Simulation summary

r2SCAN predicts that V3AlB4 in Pmmm has a B–B nearest-neighbor distance of 1.74 Å, a minimum vanadium–boron bond distance d_min of 2.18 Å and a minimum aluminum–boron bond distance d_min of 2.29 Å.
r2SCAN gives Ag1 Mg1 Rh1 in No. 156 a minimum magnesium–rhodium bond distance d_min of 2.67 Å, a minimum magnesium–silver bond distance d_min of 2.73 Å and a minimum rhodium–silver bond distance d_min of 2.73 Å.
r2SCAN predicts that Al1 Mo1 V3 in No. 2 has a minimum vanadium–molybdenum bond distance d_min of 2.49 Å, a V–V nearest-neighbor distance of 2.53 Å and a minimum vanadium–aluminum bond distance d_min of 2.60 Å.
r2SCAN+U predicts that Cu1 Na2 O6 Pd2 in No. 12 has a minimum copper–oxygen bond distance d_min of 1.95 Å, a minimum palladium–oxygen bond distance d_min of 2.00 Å and a minimum sodium–oxygen bond distance d_min of 2.36 Å.
r2SCAN+rVV10 predicts that Hg1 Pr1 Rb1 Te3 in No. 63 has a minimum mercury–tellurium bond distance d_min of 2.80 Å, a minimum praseodymium–tellurium bond distance d_min of 3.21 Å and a minimum rubidium–tellurium bond distance d_min of 3.65 Å.
r2SCAN+rVV10 gives La4Sb2N in I4/mmm a minimum lanthanum–nitrogen bond distance d_min of 2.45 Å and a minimum lanthanum–antimony bond distance d_min of 3.28 Å.
r2SCAN gives Eu1 F6 Rb3 in No. 166 a minimum europium–fluorine bond distance d_min of 2.22 Å and a minimum rubidium–fluorine bond distance d_min of 2.74 Å.
r2SCAN+rVV10 gives Bi1 K1 Mg1 S3 in No. 11 a minimum magnesium–sulfur bond distance d_min of 2.43 Å, a minimum bismuth–sulfur bond distance d_min of 2.59 Å and a minimum potassium–sulfur bond distance d_min of 3.20 Å.
r2SCAN gives In3 Mg2 Rh1 in No. 194 a minimum rhodium–indium bond distance d_min of 2.74 Å and a minimum magnesium–indium bond distance d_min of 3.14 Å.
r2SCAN gives In1 Pd2 Pu2 in No. 127 a Pd–Pd nearest-neighbor distance of 2.78 Å, a minimum plutonium–palladium bond distance d_min of 2.88 Å and a minimum palladium–indium bond distance d_min of 3.02 Å.
r2SCAN+rVV10 predicts that BaCuSnP in P4/nmm has a minimum copper–phosphorus bond distance d_min of 2.39 Å, a Sn–Sn nearest-neighbor distance of 2.92 Å and a minimum barium–phosphorus bond distance d_min of 3.27 Å.
r2SCAN+rVV10 predicts that C14H18O4 in No. 4 has a minimum carbon–hydrogen bond distance d_min of 1.08 Å, a minimum carbon–oxygen bond distance d_min of 1.21 Å and a C–C nearest-neighbor distance of 1.39 Å.
r2SCAN+U gives Co1 Cs1 O4 P1 in No. 14 a minimum phosphorus–oxygen bond distance d_min of 1.52 Å, a minimum cobalt–oxygen bond distance d_min of 1.94 Å and a minimum cesium–oxygen bond distance d_min of 3.03 Å.
r2SCAN+U predicts that Cu2 K6 O5 in No. 12 has a minimum copper–oxygen bond distance d_min of 1.85 Å and a minimum potassium–oxygen bond distance d_min of 2.57 Å.
r2SCAN+rVV10 predicts that C6H4Cl2CoN2 in Pnma has a minimum carbon–hydrogen bond distance d_min of 1.08 Å, a minimum carbon–nitrogen bond distance d_min of 1.16 Å, a C–C nearest-neighbor distance of 1.38 Å, a minimum cobalt–nitrogen bond distance d_min of 2.08 Å and a minimum cobalt–chlorine bond distance d_min of 2.39 Å.
r2SCAN gives Ca2AgGa3Al4 in P-4m2 a minimum gallium–aluminum bond distance d_min of 2.50 Å, a minimum silver–aluminum bond distance d_min of 2.60 Å and a minimum calcium–aluminum bond distance d_min of 3.25 Å.
r2SCAN gives Al5 Ir4 Pt1 in No. 123 a minimum iridium–aluminum bond distance d_min of 2.58 Å and a minimum platinum–aluminum bond distance d_min of 2.69 Å.
r2SCAN predicts that Al1 Cu6 Mg5 in No. 71 has a minimum copper–aluminum bond distance d_min of 2.53 Å and a minimum magnesium–copper bond distance d_min of 2.63 Å.
r2SCAN gives Al2 Ga1 Rh1 Sc3 Sn2 in No. 38 a minimum rhodium–aluminum bond distance d_min of 2.59 Å, a minimum rhodium–gallium bond distance d_min of 2.63 Å, a minimum scandium–rhodium bond distance d_min of 2.72 Å and a minimum aluminum–tin bond distance d_min of 2.77 Å.
r2SCAN predicts that La6 Mg23 in No. 225 has a Mg–Mg nearest-neighbor distance of 2.98 Å and a minimum lanthanum–magnesium bond distance d_min of 3.57 Å.
r2SCAN+rVV10 gives Br8 Pb3 Sr1 in No. 166 a minimum lead–bromine bond distance d_min of 3.04 Å and a minimum strontium–bromine bond distance d_min of 3.05 Å.
r2SCAN gives B1 Te2 Ti6 in No. 189 a minimum titanium–boron bond distance d_min of 2.36 Å and a minimum titanium–tellurium bond distance d_min of 2.79 Å.
r2SCAN predicts that Ag1 Cd3 F12 Rb4 in No. 229 has a minimum silver–fluorine bond distance d_min of 2.20 Å, a minimum cadmium–fluorine bond distance d_min of 2.21 Å and a minimum rubidium–fluorine bond distance d_min of 3.12 Å.
r2SCAN predicts that Ca2 Np1 O6 Pb1 in No. 146 has a minimum neptunium–oxygen bond distance d_min of 2.07 Å, a minimum calcium–oxygen bond distance d_min of 2.31 Å and a minimum lead–oxygen bond distance d_min of 2.41 Å.